* MgRhSi in P-62m, same cell size and shape as MgRhGa: DFT (PBEsol) phonon-limited resistivity at 300 K 47.0 μΩ cm
* V2Ru in P-3m1: DFT (PBEsol) phonon-limited resistivity at 300 K 12.5 μΩ cm